Calculated properties

At the HSE06 level, antimony substituting for tellurium (site 2 of 3) in Pb₆SSe₂Te₃ [No. 1] (1 in 6) shows a theoretical width of the largest electronic gap close to E_F of 0.468 eV and a theoretical energy gap between occupied and unoccupied states of 0.000 eV.
According to MS1, niobium substituting for tantalum in TaAu₄ [No. 139] (1 in 5) has a DOS near E_F (about ±0.4 eV) of 0.455 states/eV per atom.
According to LDA, zirconium substituting for strontium in tetragonal strontium hafnate (1 in 8) (remark: doubtful: it includes the strain energy of another functional's geometry) has a substitutional energy of 4.87 eV.
At the HSE06 level, the (110) surface of TiNiAg [No. 107] (8.9 Å film) shows a DOS near E_F (about ±0.2 eV) of 0.373 states/eV per atom.
At the r2SCAN level, a neutral Cu vacancy in Ba2NiCu [R3m] (28-atom cell) shows an average nearest-neighbor outward relaxation at the defect site of 0.338 Å and a maximum host-atom displacement Δr_max of 0.338 Å.
According to r2SCAN, Te substituting for S (site 4 of 6) in Sn2S3Se [P3m1] (1 in 18) (remark: doubtful: it includes the strain energy of another functional's geometry) has a substitutional energy of 0.74 eV.
At the PET-MAD-S 1.6 (machine-learned potential) level, a neutral In-on-Al antisite (next to 2 As and 2 Sb) in In2AlAsSb2 [Pm] (24-atom cell, from the pure elements) shows an energy of formation of 0.10 eV.
At the HSE06 level, the (001) surface of perovskite strontium stannate [No. 62] (11.4 Å film) shows a conduction band minimum below the vacuum level of 4.03 eV.
According to HSE06, the (110) surface of In3Te [P4/mmm] (13.9 Å film) has an electron work function of 4.05 eV.
At the r²SCAN+rVV10 level, half-Heusler TiFeTe shows a theoretical width of the largest electronic gap close to E_F of 1.285 eV and a theoretical energy gap between occupied and unoccupied states of 1.285 eV.
At the PBEsol+SOC level, the (100) surface of UCoP₂ [No. 129] (5.5 Å film) shows a magnetization M of 0.35 μ_B/atom.
At the r2SCAN level, the (101̄0) surface of CaCuIn [No. 189] (19.1 Å film) shows an electron work function of 2.84 eV.
At the mBEEF level, the (101̄0) surface of NbPdSi [No. 189] (3.7 Å film) (remark: doubtful: it includes the strain energy of another functional's geometry) shows a γ_surf of 2.06 J m⁻².
At the N12 level, the (001) surface of copper tungstate (CuWO₄) [No. 14] (10.5 Å film) (remark: not the ground state; doubtful: it includes the strain energy of another functional's geometry) shows a γ_surf of 0.39 J m⁻².
At the HSE06 level, Rb₃KZn₂Pb₂ [No. 6] shows a volume per atom of 40.7 Å³/atom.
At the r2SCAN level, the (100) surface of Zr₂Co₂Al [No. 127] (6.9 Å film) shows a DOS near E_F (about ±0.2 eV) of 0.749 states/eV per atom.